Calculated properties

According to rev-vdW-DF2, MoSeTe (space group P3m1) (+1.5% shear strain between [11-20] and [0001]) has a strain energy per atom of 0.294 meV/atom and a σ_shear of 0.262 GPa. At the SevenNet-l3i5 (machine-learned potential) level, FeNiO2 (space group C2/m, No. 12) (+1% [010] uniaxial strain) (remark: doubtful: it relaxed to a cell whose proportions differ from the given one's by over 8%) shows a strain energy per atom of 0.507 meV/atom and a uniaxial tensile stress (negative in compression) of 1.513 GPa. According to DFT-r2SCAN, Ru9Pt (space group P-6m2) (-1% biaxial strain in the (10-10) plane) (remark: doubtful) has a strain energy per atom of 5.709 meV/atom. According to DFT-PBEsol, a two-dimensional structure of GeSb2Se2Te2 (ε = +2.25% along the shortest lattice translation, zero transverse strain) has a strain energy per atom of 2.679 meV/atom and a uniaxial stress as force per unit width (positive for tension) of 2.026 N/m. At the PET-OMat-S+D3(BJ) (machine-learned potential) level, MoS2Se2W (space group Pm, No. 6) (-0.5% biaxial strain parallel to (001)) shows a strain energy per atom of 0.675 meV/atom and a ⟨σ_∥⟩ (tension positive) of -1.171 GPa. At the MACE-MPA-0 (machine-learned potential) level, a two-dimensional structure of AlBrCuP (+1% equibiaxial in-plane strain) shows a strain energy per atom of 0.701 meV/atom and a mean in-plane stress (σ_xx + σ_yy)/2 (negative in compression) of 0.348 N/m. At the DFT-PBEsol level, ordered In0.25Ga0.75N (space group Cm, No. 8) (+3% biaxial strain parallel to (100)) shows a strain energy per atom of 23.23 meV/atom and a ⟨σ_∥⟩ (tension positive) of 9.563 GPa. At the SevenNet-0 (machine-learned potential) level, Co2LiO4 (space group P2/m, No. 10) (-0.75% [010] uniaxial strain) shows a strain energy per atom of 0.205 meV/atom and a uniaxial tensile stress (negative in compression) of -0.924 GPa. At the DFT-PBE level, BiLi2NbO6 (space group R3, No. 146) (+2% biaxial strain parallel to (10-10)) shows a strain energy per atom of 5.828 meV/atom and a ⟨σ_∥⟩ (tension positive) of 4.314 GPa. According to DFT-r2SCAN, InMo3Te3 (space group P63/m, No. 176) (-1.5% biaxial strain parallel to (0001)) has a strain energy per atom of 2.144 meV/atom and a ⟨σ_∥⟩ (tension positive) of -0.893 GPa. At the PET-OMAD-S+D3(BJ) (machine-learned potential) level, AlGa5Sb6 (space group P3m1, No. 156) (-0.75% biaxial strain parallel to (11-20)) shows a strain energy per atom of 0.986 meV/atom and a ⟨σ_∥⟩ (tension positive) of -0.777 GPa. According to SevenNet-l3i5 (machine-learned potential), Sr3MgNb2O9 (space group P-3m1) (+1% uniaxial strain along [11-20], other dimensions held) has a strain energy per atom of 0.929 meV/atom and a uniaxial tensile stress (negative in compression) of 2.209 GPa. According to PBE+D3(BJ), WSSe (space group P-6m2) (+2.4% biaxial strain in the (0001) plane) has a strain energy per atom of 16.36 meV/atom and a ⟨σ_∥⟩ (tension positive) of 5.768 GPa. According to PET-OMAD-S (machine-learned potential), MoPt2Si3 (space group Pmc21, No. 26) (+2% biaxial strain parallel to (001)) has a strain energy per atom of 13.28 meV/atom and a ⟨σ_∥⟩ (tension positive) of 7.108 GPa. According to GFN1-xTB (tight binding), NiSi2 (nickel disilicide) (space group Fm-3m, No. 225) (+3.6% strain along the [001] axis, no transverse cell relaxation) has a strain energy per atom of 4.666 meV/atom and a uniaxial tensile stress (negative in compression) of 2.692 GPa. At the MACE-MPA-0 (machine-learned potential) level, Cu6Se8TaV (space group P-4m2, No. 115) (-2% biaxial strain parallel to (001)) shows a strain energy per atom of 4.521 meV/atom and a ⟨σ_∥⟩ (tension positive) of -1.617 GPa. According to DFT-PBEsol, L12 Au3Pt (space group Pm-3m, No. 221) (-0.5% [111] uniaxial strain) has a strain energy per atom of 0.194 meV/atom and a uniaxial tensile stress (negative in compression) of -0.602 GPa. According to DFT-PBE, a sheet of Sb2S3 (+0.8% biaxial strain in its plane) has a strain energy per atom of 0.562 meV/atom and a mean in-plane stress (σ_xx + σ_yy)/2 (negative in compression) of 0.336 N/m. At the PW91 level, Al2NP (space group P3m1) (-1.2% uniaxial strain along [1-100]) shows a strain energy per atom of 1.034 meV/atom and a uniaxial tensile stress (negative in compression) of -1.720 GPa. According to PET-OMat-S (machine-learned potential), Al2LaO6Y (space group I-42m, No. 121) (+1.6% [100] uniaxial strain) has a strain energy per atom of 2.325 meV/atom and a uniaxial tensile stress (negative in compression) of 4.243 GPa. According to CHGNet 0.3.0 (machine-learned potential), C15 Co2Ta (+1.2% [001] uniaxial strain) has a strain energy per atom of 0.580 meV/atom and a uniaxial tensile stress (negative in compression) of 1.226 GPa. According to WC, cubic caesium lead fluoride (space group Pm-3m, No. 221) (+2% biaxial strain parallel to (001)) has a strain energy per atom of 5.836 meV/atom and a ⟨σ_∥⟩ (tension positive) of 1.937 GPa. According to MACE-MPA-0 (machine-learned potential), TiSiO4 (space group P2) (+3% biaxial strain in the (010) plane, other dimensions held) has a strain energy per atom of 6.518 meV/atom and a ⟨σ_∥⟩ (tension positive) of 2.334 GPa. According to MACE-MPA-0 (machine-learned potential), δ3-molybdenum mononitride (+2% [0001] uniaxial strain) (remark: doubtful) has a strain energy per atom of 8.246 meV/atom and a uniaxial tensile stress (negative in compression) of 13.60 GPa. According to DFT-PBE, Si (space group Ia-3) (+1% biaxial strain in the (001) plane) has a strain energy per atom of 2.196 meV/atom and a ⟨σ_∥⟩ (tension positive) of 1.871 GPa. At the Tersoff (force field) level, ordered Ge0.25Si0.75 (space group Pmn21, No. 31) (+1.5% biaxial strain in (001), no Poisson relaxation) shows a strain energy per atom of 5.819 meV/atom and a ⟨σ_∥⟩ (tension positive) of 2.928 GPa. According to RPBE, Pt6PbSb (space group P4/mmm) (-1.5% uniaxial strain along [110]) has a strain energy per atom of 1.207 meV/atom and a uniaxial tensile stress (negative in compression) of -1.542 GPa. According to PET-MAD-S 1.6 (machine-learned potential), Ba2O6SnTi (space group P4/mmm, No. 123) (-3% biaxial strain in (001), no Poisson relaxation) has a strain energy per atom of 32.51 meV/atom and a ⟨σ_∥⟩ (tension positive) of -14.01 GPa. At the rigid-ion Morse (force field) level, ordered Sn0.5Si0.5O2 (space group Cc, No. 9) (+1.2% [010] uniaxial strain) (remark: doubtful: it relaxed to a cell whose proportions differ from the given one's by over 8%) shows a strain energy per atom of 0.541 meV/atom and a uniaxial tensile stress (negative in compression) of 0.881 GPa. According to DFT-PBEsol, rhombohedral silver bismuth diselenide (space group R-3m, No. 166) (+1.2% [11-20] uniaxial strain) has a strain energy per atom of 0.643 meV/atom and a uniaxial tensile stress (negative in compression) of 0.727 GPa. At the DFT-PBE level, SrAl2HfO6 (space group Imm2) (-1.6% biaxial strain in the (001) plane) shows a strain energy per atom of 5.639 meV/atom and a ⟨σ_∥⟩ (tension positive) of -5.178 GPa. According to MACE-MPA-0 (machine-learned potential), Hf2Mg3O7 (space group Cmc21, No. 36) (+4.5% biaxial strain parallel to (001)) has a strain energy per atom of 37.10 meV/atom and a ⟨σ_∥⟩ (tension positive) of 7.737 GPa.